First-principles data

1. Ta₂MoN₃ (P6̄2m), (101̄1) surface, 9.7 Å film: HSE (remark: doubtful: it includes the strain energy of another functional's geometry) surface energy 2.06 J/m2
2. ordered Ba₀.₅Sr₀.₅In₂O₄ (Pm): GW (G0W0 from HSE06) median energy of the optical transitions 10.43 eV
3. orthorhombic InS (Pnnm), Cr substituting for In, 1 in 16: GGA-PBEsol net spin moment of the cell 3 μB, largest spin moment on one atom 2.673 μB
4. Co2Ag (P-3m1): GGA-PBEsol lowest optical phonon at the zone centre (negative if imaginary) 44.01 cm⁻¹